DFT results

Compound; Functional; Remark; Result
HfOs/H-terminated diamond(110) Schottky contact; r2SCAN; -; interface energy 1.77 J/m²
Pb(111)/rock salt-type ZrN(110) interface; r²SCAN+rVV10; -; "work of separation 1.80 J/m²; work of adhesion (limited to the metal's work of cohesion) 0.93 J/m²; contact angle 0 °; interfacial distance 2.55 Å"
hexagonal Zr2N2S(0001)/orthorhombic BaCO3(001) heterostructure; r²SCAN+rVV10 with HSE06 band edges; -; "valence band lineup (Zr2N2S measured from BaCO3) 1.86 eV; conduction band lineup (Zr2N2S measured from BaCO3) -2.97 eV"
BeCo/ZnO(0001) Schottky contact; r²SCAN with HSE06 band edges; this method failed its lab check; "electron injection barrier -1.10 eV; hole injection barrier 3.60 eV"
monoclinic Zn3Mo2O9(001)/rhombohedral RbTbSe2(10-14) heterostructure; r²SCAN+rVV10 with HSE06 band edges; 4f levels left out; "valence band lineup (Zn3Mo2O9 measured from RbTbSe2) -2.40 eV; conduction band lineup (Zn3Mo2O9 measured from RbTbSe2) -0.54 eV"
cubic Y2O3(110)/monoclinic ZrS3(001) heterostructure; r²SCAN+rVV10 with HSE06 band edges; -; "valence band lineup (Y2O3 measured from ZrS3) 0.58 eV; conduction band lineup (Y2O3 measured from ZrS3) 4.29 eV"
Fd-3m ZnGa2O4(110) on Pm-3m FeCo(110); r²SCAN+rVV10; this method missed its lab check; film k-value (static, out-of-plane) 10.5
VPt/4H-SiC(000-1) Schottky contact; r2SCAN; -; interface energy 1.29 J/m²
tetragonal NdSF(001) on top of cubic Cu3VSe4(100); r²SCAN+rVV10; -; shortest interatomic distance across the interface 2.32 Å
ZrO2–largely disordered Ca3Hf interface, interfacial oxygen 4.5 nm⁻²; r2SCAN; "a learned potential made the glass; this method failed its lab check"; effective workfunction Φ_eff 3.551 eV
Pm-3m PdCu3(100) on P4/nmm BiOF(001); r²SCAN+rVV10 with HSE06 band edges; this method failed a lab check: a barrier's change between two metals on one substrate; hole injection barrier 3.22 eV
1L-MoSe2 supported on Mo(110); r²SCAN+rVV10 with HSE06 band edges; this method failed a lab check: a barrier's change between two contacts, against spectra; "electron injection barrier 0.767 eV; hole injection barrier 1.038 eV"
cubic La2Zr2O7(110) on top of cubic Rh(110); r²SCAN+rVV10; this method missed its lab check; film k-value (static, out-of-plane) 28.0
Cu(001) on HfO2(001) (tetragonal zirconia structure); r²SCAN+rVV10 with HSE06 band edges; -; electron injection barrier 1.71 eV
In0.4375Ga0.5625As0.25Sb0.75/Ga0.9375In0.0625Sb heterojunction on a (110) AlSb substrate; HSE06 + spin-orbit coupling; -; "conduction band lineup (Ga0.9375In0.0625Sb measured from In0.4375Ga0.5625As0.25Sb0.75) 0.247 eV; valence band lineup (In0.4375Ga0.5625As0.25Sb0.75 measured from Ga0.9375In0.0625Sb) -0.079 eV; theoretical bandgap of In0.4375Ga0.5625As0.25Sb0.75 0.240 eV; theoretical bandgap of Ga0.9375In0.0625Sb 0.408 eV"
tetragonal CuInTe2(110) with a cubic Nb3Te(110) overlayer; r²SCAN+rVV10 with HSE06 band edges; this method failed a lab check: a barrier's change between two metals on one substrate; "electron injection barrier 0.51 eV; hole injection barrier 0.33 eV"